DFT results

| compound | space group | case | theory | remark | result |
|---|---|---|---|---|---|
| ordered Mg0.4Hg0.2Zn0.4Te | R3m | shear strain of +2.25% between the [0001] and [11-20] directions | HSE06 hybrid DFT | - | lowest Γ-point phonon frequency excluding acoustic modes (imaginary reported as negative) 19.02 1/cm |
| hexagonal WN | P-6m2 | shear strain of +2.25% between the [0001] and [1-100] directions | HISS | - | lowest Γ-point phonon frequency excluding acoustic modes (imaginary reported as negative) 476.9 1/cm |
| TaPd2 | Immm | +3.6% biaxial strain in the (001) plane, other dimensions held | r2SCAN meta-GGA | - | mean nearest-neighbor separation 2.804 Å; distance from tantalum to the closest atom in its first coordination shell 2.825 Å; longest Ta bond length in the first coordination shell 2.977 Å |
| Hf4Ir4Bi3Sb | P-43m | - | r2SCAN meta-GGA | - | volume 21.7 Å3/atom |
| Co2GaGe | Fm-3m | - | HSEsol | - | bulk modulus 177 GPa |
| LiScO2 | I-42d | - | r2SCAN meta-GGA | - | E_f -3.05 eV per atom |
| InBNP | R3m | at 10 gigapascals | DFT (PBEsol) | without LO-TO splitting | ω_max(Γ) 1008 1/cm |
| InGeTe2 | R-3m | +1.5% equibiaxial strain in (0001) | DFT (PBEsol) | - | a-axis lattice constant 4.331 Å; c-axis lattice parameter 20.44 Å; crystal density 6.640 g/cc; mean nearest-neighbor separation 2.999 Å; distance from tellurium to the closest atom in its first coordination shell 2.972 Å; longest Te bond length in the first coordination shell 3.082 Å |